First-principles data

Compound  Symmetry  Method  Total magnetic moment per atom [μB/atom]
tetragonal Ir1 Mn1 Rh2  P4/mmm  r2SCAN  0.00
monoclinic Cl6 Ga1 Sn1 Ti1  C2  r2SCAN+U+rVV10  0.11